According to HSE06, an As vacancy near the As-terminated GaAs(001)/Al$_{2}$O$_{3}$ interface (6.5 Å into the GaAs from interface 1, the upper As-terminated (001) face of GaAs against Al2O3, at a site bonded to 4 Ga) (remark: one site in one model; a metastable level; this method missed its lab check) has a (+3/+2) charge transition level above the VBM of GaAs of 0.09 eV, an E$_{C}$ − E$_{t}$ (+3/+2, GaAs) of 1.16 eV, a thermodynamic charge-state transition energy (+3/+2) measured from the valence band top of amorphous Al$_{2}$O$_{3}$ of 4.02 eV, a (+3/+2) charge transition level below the CBM of amorphous Al$_{2}$O$_{3}$ of 1.41 eV, a (+1/0) charge transition level above the VBM of GaAs of 0.75 eV and an E$_{C}$ − E$_{t}$ (+1/0, GaAs) of 0.49 eV.
At the TASK level, an O vacancy near the interface of HfO2 on GaAs(110) (5.4 Å into the amorphous HfO2 from interface 1, the upper (110) face of GaAs against HfO2, at a site bonded to 3 Hf) (remark: one site in one model; a metastable level in HSE06; the glass itself may hold the carrier; the same calculation in HSE06 missed its lab check) shows a (+1/0) charge transition level above the VBM of GaAs of 1.21 eV.